According to HSE06, sodium hexachlorostannate in Pnnm has a calculated minimum direct band gap of 4.42 eV and a density of 2.42 g cm⁻³.
According to r²SCAN, SrBi3O7 in Pnma has an E_f of -1.40 eV per atom.
At the r²SCAN level, MnCoAl5 in P4/mmm (remark: the magnetic order is undecided) shows a magnetic moment of 0.50 Bohr magnetons per atom.
According to r²SCAN+rVV10, YGaS3 in Ama2 has a magnetic moment of 0.00 Bohr magnetons per atom.